We ran DFT (r2SCAN) on Ag2AlGaTe4 (Pc) and found that its volumetric mass density is 5.505 g cm⁻³, its mean NN distance is 2.619 angstrom, its cell parameter a is 7.692 angstrom, its unit cell dimension b is 8.900 angstrom, its c lattice constant is 7.697 angstrom and its lattice angle β of the conventional cell is 109.6 degrees. We ran MACE-MPA-0+D3(BJ) (machine-learned potential) on Sb substituting for S (site 2 of 3) in Y3CuSiS7 (P63) (1 in 14) and found that its substitution energy E_sub is 3.32 eV.